Q: What does SCAN+rVV10 give for KNa2P (space group Pmmn, #59)?
A: The mean electron mass is 0.15 m_e.

Task: estimate the PET-OMat-S+D3(BJ) (machine-learned potential) result for Ca2LaInS4 (space group Imma, #74) (62% unlike-species pairs, Imma ordering).
Answer: volume 24.6 Å³/atom

Q: What does B3PW91 give for La2AgAs2O (space group C2/m, #12)?
A: The computed band gap is 0.83 eV.

Q: What does GGA-PBEsol give for CuHg2AlSe4 (space group Cm, #8) (ε_[001] = -1%, uniaxial)?
A: The energy relative to the unstrained cell is 0.395 meV/atom and the uniaxial stress, positive in tension is -0.476 GPa.